* Au5Ag6Cu (001) surface (Immm), 12.0 Å film: DFT (PBEsol) density of states within about 0.2 eV of the Fermi level 0.301 states/eV per atom
* Au6CuIn2 (110) surface (P42/mnm), 12.5 Å film: AM05 density of states within about 0.2 eV of the Fermi level 0.327 states/eV per atom
* CoPd2 (001) surface (C2/m), 17.8 Å film: vdW-DF2 density of states within about 0.2 eV of the Fermi level 0.972 states/eV per atom, spin polarisation near the Fermi level -74.86 %, largest spin moment on one atom 1.974 μB
* WCo8 (001) surface (I4/mmm), 3.5 Å film: DFT (PBEsol) density of states within about 0.2 eV of the Fermi level 1.496 states/eV per atom, spin polarisation near the Fermi level -50.69 %, largest spin moment on one atom 1.420 μB